Simulation summary

We ran HSE06 on Fe on Ga's site next to Sn on Ga's site in wurtzite GaN (space group P63mc) (charge +1, spin 5/2, about Cs symmetry, nucleus: Ga with 4 N at 1.92 to 1.97 Å, 3.23 Å from the atom with the most spin, mean of 2 alike) (remark: the isotropic part lacks core polarization) and found that its ⁶⁹Ga isotropic hyperfine coupling is 6.98 MHz and its anisotropic part (A∥ − a_iso)/2 of the ⁶⁹Ga hyperfine interaction is 1.07 MHz. We ran r2SCAN+rVV10 on the band of the bend of OH bonded to three Al (the 2nd highest in wavenumber of 4 such; one mode per cell) at the reacting site after the step O-H* + SiMe3(NMe2) → O-SiMe3* + HNMe2 on hydroxylated (1-102) face of α-Al2O3 with 4.1 singly coordinated and 4.1 multiply coordinated OH groups per nm² (1.2 nm² cell) (remark: such values missed their lab check in r2SCAN+rVV10; the product may have lower forms) and found that its vibrational frequency in the harmonic approximation is 1184 cm-1 and its ν̃_harm with H replaced by ²H is 864 cm-1. We ran ωB97M-V/C-PCM//B3LYP-D4 on the aqueous reaction of HF with B(OH)2-OSi(OH)3 (a model cluster for borosilicate glass) that breaks the B–O bond (6 further explicit waters, etchant at 1 mol/L, an alternative to the lowest path found, associative path) (remark: this method missed its lab check) and found that its Δ‡G at 25 °C (greatest increase from the reactants or any preceding local minimum) is 50.6 kJ mol⁻¹. When oxygen-doped 3C-SiC (F-43m) with [O_Si] = 7.6×10²⁰ cm⁻³ (1.56% of that sublattice) (periodic array of neutral dopants, at the undoped r2SCAN lattice, site symmetry mm2, no spin-orbit coupling) is calculated with TASK on r2SCAN geometries (remark: not checked against measurements; other states lie between the host-like edges), the calculated Δ(E_C − E_V) on doping for the host-like band edges is 0.077 eV. We ran DD-RSH-CAM on Fe_Mo in 2H-molybdenum(IV) selenide and found that its r_min(Fe–Se), charge state q = -4 is 2.51 Å and its magnitude of the Fe displacement from its lattice site for defect charge -4 is 0.03 Å. We ran G0W0@ωB97X-D3(BJ)//ωB97X-D3(BJ) on gaseous La(CF3)2 (name: bis(trifluoromethyl)lanthanum) (remark: not checked against measurements) and found that its binding energy of the occupied level numbered 13 from the HOMO, degenerate sets counted once is 26.3 eV, its binding energy of the occupied level numbered 14 from the HOMO, degenerate sets counted once is 26.6 eV, its binding energy of the occupied level numbered 15 from the HOMO, degenerate sets counted once is 36.0 eV, its binding energy of the occupied level numbered 16 from the HOMO, degenerate sets counted once is 37.8 eV and its binding energy of the occupied level numbered 17 from the HOMO, degenerate sets counted once is 39.9 eV. We ran HSE06 on r2SCAN geometries on an In atom (neighbours O at 2.10, 2.15, 2.27, 2.29 and 2.38 Å; H at 2.02 Å; nearest metal In at 3.31 Å; 2.02 Å from the defect) at an O vacancy holding one H (charge 0; as H on metal; the missing O was bonded to 2 In and 2 Zn; nearest metals In at 1.6 Å, In at 2.1 Å, Zn at 2.3 Å, Zn at 3.1 Å and Zn at 3.5 Å) in amorphous 5:1:6 indium-gallium-zinc oxide (remark: a learned potential made the glass; it may ionize in a larger cell; this form is never the stable one in HSE06) and found that its site-projected s spin magnetisation (PAW sphere) is 0.002 electrons, its on-site p spin magnetisation within the PAW radius is 0.003 electrons and its spin-up minus spin-down d occupation in the atom's PAW sphere is 0.002 electrons. When the etch step (*N)2(*NH)SiF + HF(g) → (*N)(*NH)SiF2 + *NH (HF breaking the Si-N back bond (to *N)) on β-Si3N4 (0001) slab with 6.0 surface NH2 and 6.0 surface NH per square nanometer (1.50 nm² cell) is calculated with RPBE//r2SCAN+rVV10 (remark: not checked against measurements), the ΔE_ads before reaction (negative if bound) is -0.40 eV, the product energy with respect to the separated reactants is 0.89 eV and the reaction energy from the separated reactants to the product, at the best site found is 0.22 eV.